| compound | space group | case | method | remark | result |
|---|---|---|---|---|---|
| F⁻ cleavage of the Si-O bond in Si(C$_6$H$_5$)(OH)$_2$-OSiH$_3$, a cluster model of a low-k film or silane monolayer, in aqueous solution | - | 3 extra explicit H2O, [etchant] = 1 M, associative pathway | PBE0-D3(BJ)/SMD//B3LYP-D4 | this method missed its lab check | G$_{rel}$ of the reactant complex (RC) at 25 °C, with the infinitely separated reactants set to zero 5.7 kJ mol⁻¹; G(TS1) − G(separated reactants) for Si–F formation at 25 °C 38.2 kJ mol⁻¹; ΔG(INT) vs. separated reactants (adduct, 25 °C) 35.5 kJ mol⁻¹; free energy of the second transition state (Si–O bond breaking) relative to the isolated reactants at 25 °C 61.3 kJ mol⁻¹; Gibbs free energy of the product complex relative to the separated reactants at 25 °C 22.2 kJ mol⁻¹ |
| the reaction Co(acac)3* → Co(CH3C(O)CHC(CH2)O)(acac)2* + H* on Co/Si-terminated CoSi(100) precovered with 10.2 H per nm² | - | 1.56 nm² cell, acac: acetylacetonate | RPBE//rev-vdW-DF2 | - | transition-state level on the energy profile, with the gas-phase reactant as zero 3.88 eV |
| amorphous SiO2 with 4.1 F per nm² | - | etch step (*O)2SiF2 + HF(g) + HF(g) → (*O)SiF3 + *OH + HF(g) (HF breaking the Si-O back bond, with a second HF as the proton's relay; once the site has reacted with 1 HF), at the Si that starts bonded to F at 1.56, F at 1.57, O at 1.60 and O at 1.60 Å, whose 1.60 Å bond breaks, 1.45 nm² cell | r²SCAN+rVV10 | one patch of a glass that a learned potential made; one site of one small amorphous model; the surface is metastable, as it has a lower form | ZPE correction to the activation energy from the adsorbed state -0.09 eV; zero-point correction to the barrier measured from the separated reactants 0.08 eV; ZPE contribution to E$_{coads}$ of both molecules before reaction 0.17 eV; ZPE contribution to the overall reaction energy (reactants and products both separated) 0.10 eV |
| InAlP2 | P-4m2 | Ti on Al's site, in the growth that favours it most, with chemical potentials relative to the elements of -1.89 eV for Ti and -0.74 eV for Al | r²SCAN with HSE06 band edges | not checked against measurements | E$_f$(q = +1, E$_F$ = E$_{VBM}$) 0.76 eV; E$_f$(q = 0, E$_F$ = E$_{VBM}$) 1.75 eV; E$_f$(q = -1, E$_F$ = E$_{VBM}$) 3.50 eV; formation energy with the Fermi level at midgap 1.75 eV |
| Ti$_2$CN | I4$_1$/amd, No. 141 | Fe interstitial (Fe$_\text{i}$), ordered alloy | optB86b-vdW on r²SCAN geometries | not checked against measurements | dissolution energy of Fe, referenced to bulk Fe 5.86 eV |
| O vacancy decorated with 2 H atoms in the interfacial region of Al$_2$O$_3$ on GaN(0001) | - | amorphous Al$_2$O$_3$ on GaN(0001) (Ga face), interface no. 1, 2.7 Å from the interface into the Al$_2$O$_3$ | HISS | one site in one model; the passivant doesn't stay bonded at the defect; includes a wider rearrangement of the stack; the same calculation in HSE06 missed its lab check | ε(+4/+2) − E$_{VBM}$, GaN 1.70 eV |
| substitutional Ti on Mo sites at the (103)[010] symmetric tilt grain boundary of C11b-MoSi$_2$ | - | 1 solute atom per 0.99 nm² | RPBE | not checked against measurements | segregation energy at the most stable site, relative to a substitutional site in bulk MoSi$_2$ (negative = favorable segregation) -0.44 eV |
| a free-standing (010) film of 6 cation layers cut from polar orthorhombic (Pca21) HfO2 | - | polar axis c, 2×1 cell, bare, doped with 2 Al for Hf and 1 O vacancy per 53 Å² cell, dopants in the second cation layer at the face with the higher vacuum level before doping | PBEsol on r²SCAN+rVV10 geometries | the same calculation in r2SCAN+rVV10 missed its lab check; the doped film is only metastable with the dopants in the middle | ΔE$_{seg}$ vs. mid-slab site (< 0 if segregation is favored) -0.093 eV per Al |